Formula  System  Functional  Remark  Activation barrier from the start of the path [eV]  TS energy relative to isolated reactants [eV]  Overall barrier height including desorption, max(E_j − E_i) over all states i and later states j [eV]
α-cristobalite SiO2(101) with 4.9 single silanols per nm²  reaction O-GaEt2* + H2O2 → O-GaEt(OEt)* + H2O (oxidant's insertion; following O-H* + GaEt3 → O-GaEt2* + C2H6; the grafted Ga is bonded to one O and one OH of the surface), 1.63 nm² cell  rev-vdW-DF2//r2SCAN+rVV10  not checked against measurements; a higher saddle may lie on the way; the saddle covers only a later part of the step  0.72  -3.51  0.78